We ran LAK + Boltzmann transport with a constant relaxation time on PbTaSe₂ (space group P6̄m2, No. 187) (r²SCAN geometry) (remark: the same calculation in r2SCAN missed its lab check on Hall coefficients for a constant mean free path; the lattice has imaginary phonons at 295 K in one or more functionals; a component's sign depends on the scattering that is assumed; so anisotropic that a polycrystal's value can lie far from the mean) and found that its ordinary weak-field Hall coefficient at 295 K (negative if electron-like) (field along a) is 1.49 ×10⁻¹⁰ m³/C, its ordinary weak-field Hall coefficient at 295 K (negative if electron-like) (field along c) is -0.653 ×10⁻¹⁰ m³/C and its ordinary weak-field Hall coefficient at 295 K (negative if electron-like) (averaged over directions) is 0.778 ×10⁻¹⁰ m³/C. When the gas-phase ion-pair formation e⁻ + AcOEt → CH3CH2OCO⁺ + CH3⁻ + e⁻ (parent molecule: ethyl acetate) is calculated with B2GP-PLYP-D3(BJ)//ωB97X-D3(BJ) (remark: not checked against measurements), the thermochemical threshold energy at 0 K is 10.87 eV.